Simulation summary

crystal; space group; method; remark; magnetic moment per atom [Bohr magnetons per atom]
RbGaPo₂; No. 140; DFT-r2SCAN; -; 0.00
TiTa₆V₁₂WS₃₈; No. 1; DFT-r2SCAN; the magnetic order is undecided; 0.24
Na₂Ca₆Mn₈Si₁₅H₃O₄₂(BO₃); No. 1; r²SCAN+U; -; 0.00
Nb₂TeSe₃I₄; No. 7; r²SCAN+rVV10; -; 0.00